Computed values

## CuAu-ordered Ga2SbAs (P-4m2)
r2SCAN+rVV10 results
mean linear thermal expansion coefficient at 300 K within the full quasi-harmonic approximation (r2SCAN): 6.7 ×10⁻⁶ K⁻¹
absolute ratio of negative- to positive-Grüneisen mode contributions to thermal expansion at 300 K, calculated with r²SCAN: 11 %

## tetragonal NTiV (P4/nmm, tetragonal)
r2SCAN results
mean linear thermal expansion coefficient at 300 K within the full quasi-harmonic approximation (r2SCAN): 6.1 ×10⁻⁶ K⁻¹
absolute ratio of negative- to positive-Grüneisen mode contributions to thermal expansion at 300 K, calculated with r²SCAN: 0.00 %
minimum principal CTE α_min at 300 K (r2SCAN): 4.7 ×10⁻⁶ K⁻¹
highest linear thermal expansivity over all directions at 300 K from r2SCAN: 8.3 ×10⁻⁶ K⁻¹